formula & case & theory & remark & result \\
\hline
gaseous TiEt4 & name: tetraethyltitanium & binary-encounter-Bethe (BEB) theory on Hartree-Fock orbitals with an ωB97M-V threshold & not checked against measurements & total electron-impact ionization cross section at 10 eV 0.595 Å²; total electron-impact ionization cross section at 12 eV 1.73 Å²; total electron-impact ionization cross section at 15 eV 4.11 Å²; total electron-impact ionization cross section at 20 eV 10.2 Å²; total electron-impact ionization cross section at 30 eV 18.8 Å²; total electron-impact ionization cross section at 50 eV 25.8 Å² \\
gaseous TiCp2Me2 & name: bis(cyclopentadienyl)dimethyltitanium & binary-encounter-Bethe (BEB) theory on G0W0 levels//ωB97X-D3(BJ) & not checked against measurements & total electron-impact ionization cross section at 10 eV 1.13 Å²; total electron-impact ionization cross section at 12 eV 3.05 Å²; total electron-impact ionization cross section at 15 eV 7.19 Å²; total electron-impact ionization cross section at 20 eV 14.9 Å²; total electron-impact ionization cross section at 30 eV 25.9 Å²; total electron-impact ionization cross section at 50 eV 34.3 Å² \\
gaseous SiH3(NMe2) & name: (dimethylamino)silane & binary-encounter-Bethe (BEB) theory on G0W0 levels//ωB97X-D3(BJ) & not checked against measurements & total electron-impact ionization cross section at 10 eV 0.174 Å²; total electron-impact ionization cross section at 12 eV 0.484 Å²; total electron-impact ionization cross section at 15 eV 1.76 Å²; total electron-impact ionization cross section at 20 eV 4.75 Å²; total electron-impact ionization cross section at 30 eV 9.07 Å²; total electron-impact ionization cross section at 50 eV 12.3 Å² \\
gaseous Si(NMe2)3(OEt) & name: tris(dimethylamino)(ethoxy)silane & binary-encounter-Bethe (BEB) theory on G0W0 levels//ωB97X-D3(BJ) & not checked against measurements & total electron-impact ionization cross section at 10 eV 0.749 Å²; total electron-impact ionization cross section at 12 eV 1.91 Å²; total electron-impact ionization cross section at 15 eV 5.11 Å²; total electron-impact ionization cross section at 20 eV 13.1 Å²; total electron-impact ionization cross section at 30 eV 24.9 Å²; total electron-impact ionization cross section at 50 eV 34.7 Å² \\
gaseous Ti(MeCp)F3 & name: trifluoro(methylcyclopentadienyl)titanium & binary-encounter-Bethe (BEB) theory on G0W0 levels//ωB97X-D3(BJ) & not checked against measurements & total electron-impact ionization cross section at 10 eV 0.0518 Å²; total electron-impact ionization cross section at 12 eV 0.532 Å²; total electron-impact ionization cross section at 15 eV 1.61 Å²; total electron-impact ionization cross section at 20 eV 5.62 Å²; total electron-impact ionization cross section at 30 eV 12.0 Å²; total electron-impact ionization cross section at 50 eV 18.0 Å² \\
gaseous SbS2 & name: antimony disulfide & binary-encounter-Bethe (BEB) theory on Hartree-Fock orbitals with an ωB97M-V threshold & not checked against measurements; its ionization threshold is unsure & total electron-impact ionization cross section at 10 eV 0.265 Å²; total electron-impact ionization cross section at 12 eV 1.37 Å² \\
gaseous BiCl2 & name: bismuth dichloride & binary-encounter-Bethe (BEB) theory on G0W0 levels//ωB97X-D3(BJ) & not checked against measurements & total electron-impact ionization cross section at 10 eV 0.242 Å²; total electron-impact ionization cross section at 12 eV 0.737 Å²; total electron-impact ionization cross section at 15 eV 2.82 Å²; total electron-impact ionization cross section at 20 eV 5.84 Å²; total electron-impact ionization cross section at 30 eV 9.52 Å²; total electron-impact ionization cross section at 50 eV 11.9 Å² \\
gaseous HtBu-amd & name: N,N'-di-tert-butylacetamidine & binary-encounter-Bethe (BEB) theory on G0W0 levels//ωB97X-D3(BJ) & not checked against measurements & total electron-impact ionization cross section at 10 eV 0.544 Å²; total electron-impact ionization cross section at 12 eV 1.36 Å²; total electron-impact ionization cross section at 15 eV 4.56 Å²; total electron-impact ionization cross section at 20 eV 12.2 Å²; total electron-impact ionization cross section at 30 eV 23.2 Å²; total electron-impact ionization cross section at 50 eV 32.2 Å² \\
gaseous MoI2 & name: molybdenum diiodide & binary-encounter-Bethe (BEB) theory on G0W0 levels//ωB97X-D3(BJ) & not checked against measurements & total electron-impact ionization cross section at 10 eV 0.439 Å²; total electron-impact ionization cross section at 12 eV 2.57 Å²; total electron-impact ionization cross section at 15 eV 6.09 Å²; total electron-impact ionization cross section at 20 eV 10.3 Å²; total electron-impact ionization cross section at 30 eV 14.9 Å²; total electron-impact ionization cross section at 50 eV 17.2 Å² \\
gaseous Ru(O)H & name: hydridooxoruthenium & binary-encounter-Bethe (BEB) theory on G0W0 levels//ωB97X-D3(BJ) & not checked against measurements & total electron-impact ionization cross section at 10 eV 0.152 Å²; total electron-impact ionization cross section at 12 eV 0.661 Å²; total electron-impact ionization cross section at 15 eV 1.83 Å²; total electron-impact ionization cross section at 20 eV 3.68 Å²; total electron-impact ionization cross section at 30 eV 5.95 Å²; total electron-impact ionization cross section at 50 eV 7.74 Å² \\
gaseous AlCp & name: (cyclopentadienyl)aluminium & binary-encounter-Bethe (BEB) theory on G0W0 levels//ωB97X-D3(BJ) & not checked against measurements & total electron-impact ionization cross section at 10 eV 0.966 Å²; total electron-impact ionization cross section at 12 eV 2.34 Å²; total electron-impact ionization cross section at 15 eV 4.32 Å²; total electron-impact ionization cross section at 20 eV 7.71 Å²; total electron-impact ionization cross section at 30 eV 12.2 Å²; total electron-impact ionization cross section at 50 eV 15.3 Å² \\
gaseous CHFI & name: fluoroiodomethyl radical & binary-encounter-Bethe (BEB) theory on G0W0 levels//ωB97X-D3(BJ) & not checked against measurements & total electron-impact ionization cross section at 10 eV 0.0945 Å²; total electron-impact ionization cross section at 12 eV 0.676 Å²; total electron-impact ionization cross section at 15 eV 1.88 Å²; total electron-impact ionization cross section at 20 eV 3.66 Å²; total electron-impact ionization cross section at 30 eV 6.18 Å²; total electron-impact ionization cross section at 50 eV 8.08 Å² \\
gaseous SnHBr2 & name: dibromohydridotin & binary-encounter-Bethe (BEB) theory on G0W0 levels//ωB97X-D3(BJ) & not checked against measurements & total electron-impact ionization cross section at 10 eV 0.121 Å²; total electron-impact ionization cross section at 12 eV 0.939 Å²; total electron-impact ionization cross section at 15 eV 3.46 Å²; total electron-impact ionization cross section at 20 eV 7.02 Å²; total electron-impact ionization cross section at 30 eV 11.1 Å²; total electron-impact ionization cross section at 50 eV 13.4 Å² \\
gaseous Hf(OMe)3(OSiMe3) & name: trimethoxo(trimethylsiloxo)hafnium & binary-encounter-Bethe (BEB) theory on Hartree-Fock orbitals with an ωB97M-V threshold & not checked against measurements & total electron-impact ionization cross section at 10 eV 0.0757 Å²; total electron-impact ionization cross section at 12 eV 0.678 Å²; total electron-impact ionization cross section at 15 eV 2.88 Å²; total electron-impact ionization cross section at 20 eV 9.02 Å²; total electron-impact ionization cross section at 30 eV 18.6 Å²; total electron-impact ionization cross section at 50 eV 27.1 Å² \\
gaseous RuMeF & name: fluoro(methyl)ruthenium & binary-encounter-Bethe (BEB) theory on G0W0 levels//ωB97X-D3(BJ) & not checked against measurements & total electron-impact ionization cross section at 10 eV 0.0887 Å²; total electron-impact ionization cross section at 12 eV 0.505 Å²; total electron-impact ionization cross section at 15 eV 1.62 Å²; total electron-impact ionization cross section at 20 eV 3.90 Å²; total electron-impact ionization cross section at 30 eV 6.96 Å²; total electron-impact ionization cross section at 50 eV 9.48 Å² \\
gaseous ZrS2 & name: zirconium disulfide & binary-encounter-Bethe (BEB) theory on G0W0 levels//ωB97X-D3(BJ) & not checked against measurements & total electron-impact ionization cross section at 10 eV 0.779 Å²; total electron-impact ionization cross section at 12 eV 3.09 Å²; total electron-impact ionization cross section at 15 eV 6.13 Å²; total electron-impact ionization cross section at 20 eV 9.63 Å²; total electron-impact ionization cross section at 30 eV 13.5 Å²; total electron-impact ionization cross section at 50 eV 15.3 Å² \\